Computed values

Sn-doped monoclinic Hf0.5Zr0.5O2 (P21/c) with 6.25% of cation sites substituted, in-plane cell vectors of the polar phase's (001) plane scaled by +2% biaxial strain, own orientation of lowest energy, one special quasi-random Hf15Zr15Sn2O64 cell; r2SCAN+rVV10; effective coordination number of Sn 6.3; mean bond length of Sn 2.100 Å; effective coordination number of Hf 6.7; mean bond length of Hf 2.125 Å; effective coordination number of Zr 6.7; mean bond length of Zr 2.137 Å
antipolar orthorhombic (Pbca) ZrO2 with Sn on 37.5% of the cation sites, stress-free, one quasi-random Zr20Sn12O64 cell; r2SCAN+rVV10; effective coordination number of Sn 6.8; mean bond length of Sn 2.131 Å; effective coordination number of Zr 6.8; mean bond length of Zr 2.148 Å; effective coordination number of O 3.5; mean bond length of O 2.140 Å
baddeleyite-type (P21/c) Hf0.5Zr0.5O2 with Sn substituting 6.25% of the cations and uncompensated vacancies on 3.12% of the O sites, cell and ions relaxed to zero stress, single Hf15Zr15Sn2O62 SQS cell; r2SCAN+rVV10; effective coordination number of Sn 4.1; mean bond length of Sn 2.208 Å; effective coordination number of Hf 6.6; mean bond length of Hf 2.125 Å; effective coordination number of Zr 6.5; mean bond length of Zr 2.134 Å
BaSnO3 crystallized in a perovskite lattice, pseudomorphic (111) layer, equibiaxial strain +2%, crystal symmetry R-3m; r2SCAN+rVV10 (remark: not checked against measurements; functionals give different space groups); effective coordination number of Sn 6; largest displacement of Sn from its ideal site 0.00 Å; largest displacement of O from its ideal site 0.00 Å